hybrid DFT (HSE06) gives B on Si's site next to vanadium (V, which isn't a vacancy) on Si's site in 4H-SiC (space group P63mc) (4H polytype, charge -1, spin 1/2, on the hexagonal site of Si and the quasi-cubic site of Si, about C1 symmetry, nucleus: Si with 4 C at 1.86 to 1.89 Å, 3.09 Å from the atom with the most spin) a ∫(ρ↑ − ρ↓) dV over the atom's Voronoi cell of 0.008 electrons, a s-orbital spin population in the atom's PAW sphere of 0.003 electrons, a PAW-sphere p spin population of the atom of 0.005 electrons and an atomic d spin population ρ$_{d}$ (PAW sphere) of -0.001 electrons. r2SCAN on HSE06 geometries gives a Rh interstitial in monoclinic HfO$_{2}$ (space group P2$_{1}$/c) (charge 0, spin 1/2, about C1 symmetry, nucleus: Rh with 5 O at 2.11 to 2.44 Å and 2 Hf at 2.46 to 2.52 Å, part of the defect and with the most spin) (remark: this charge is never the stable one) a ∫(ρ↑ − ρ↓) dV over the atom's Voronoi cell of 0.769 electrons. r2SCAN on HSE06 geometries gives a Fe interstitial in GaAs (charge +2, spin 2, about C3v symmetry, nucleus: Fe with 4 As at 2.48 to 2.61 Å and 6 Ga at 2.86 to 3.00 Å, part of the defect and with the most spin) a ∫(ρ↑ − ρ↓) dV over the atom's Voronoi cell of 3.196 electrons. PBEsol on HSE06 geometries predicts that Cu on Ge's site in diamond-cubic Ge (space group Fd-3m) (at the measured lattice, charge 0, spin 1/2, about Cs symmetry, nucleus: Ge with 1 Cu at 2.36 Å and 3 Ge at 2.43 to 2.48 Å, 2.36 Å from the atom with the most spin, mean of 2 alike) (remark: probably depends on the cell's size; sensitive to the k-mesh) has a ∫(ρ↑ − ρ↓) dV over the atom's Voronoi cell of 0.079 electrons. PBEsol on HSE06 geometries predicts that a La–Cl defect pair (La$_{\mathrm{Al}}$–Cl$_{\mathrm{O}}$) in alpha-Al$_{2}$O$_{3}$ (space group R$\bar{3}$c) (charge 0, spin 1/2, about C1 symmetry, nucleus: Al with 5 O at 1.79 to 1.95 Å and 1 Cl at 2.25 Å, 3.4 Å from the atom with the most spin) (remark: this charge is never the stable one) has a ∫(ρ↑ − ρ↓) dV over the atom's Voronoi cell of 0.013 electrons. r2SCAN on HSE06 geometries predicts that a S–Au defect pair (S$_{\mathrm{Si}}$–Au$_{\mathrm{Si}}$) in Si (charge 0, spin 1/2, about Cs symmetry, nucleus: Si with 4 Si at 2.36 to 2.37 Å, 5.91 Å from the atom with the most spin, mean of 2 alike) has a ∫(ρ↑ − ρ↓) dV over the atom's Voronoi cell of 0.037 electrons. DD-PBE0 on HSE06 geometries predicts that a vacancy–Ta defect pair (V$_{\mathrm{O}}$–Ta$_{\mathrm{Hf}}$) in ordered Hf$_{0.5}$Zr$_{0.5}$O$_{2}$ (space group Pc) (polar orthorhombic phase, Hf and Zr in alternate (001) planes, charge 0, spin 1/2, on the O site with 2 Hf and 2 Zr at a mean 2.19 Å, about C1 symmetry, nucleus: Hf with 7 O at 2.04 to 2.25 Å, 3.51 Å from the atom with the most spin) has a ∫(ρ↑ − ρ↓) dV over the atom's Voronoi cell of 0.003 electrons. DD-PBE0 on HSE06 geometries gives a Ti–Si defect pair (Ti$_{\mathrm{Hf}}$–Si$_{\mathrm{Hf}}$) in hafnon (HfSiO$_{4}$) (charge -1, spin 1/2, about Cs symmetry, nucleus: Si with 5 O at 1.69 to 1.94 Å and 1 Si at 2.55 Å, part of the defect, 3.31 Å from the atom with the most spin) a ∫(ρ↑ − ρ↓) dV over the atom's Voronoi cell of 0.002 electrons.